DFT results

formula & space group & system & theory & remark & result \\
\hline
Sr6Au9Ag3Al10Cd2 & P2, no. 3 & closely spaced dopants & DFT (PBEsol) & doubtful & binding energy Eb of the defect pair (negative for attraction) 0.072 eV \\
WTi2IrO8 & Cmm2 & F substituting for O (site 2 of 4), 12.5% F & PBEsol+DMFT & - & largest screened d-shell local moment in the paramagnetic phase 0.075 μB; highest instantaneous on-site magnetic moment of the d electrons 1.203 μB \\
ZrPtS3Se & P3m1, no. 156 & - & HSE06+D3(BJ) & - & calculated widest band gap in the vicinity of the Fermi level 0.875 eV; calculated energy gap between occupied and unoccupied states 0.875 eV \\
IrB & P-6m2, no. 187 & - & SevenNet-0 (machine-learned potential) & - & volume 11.0 Å³ per atom \\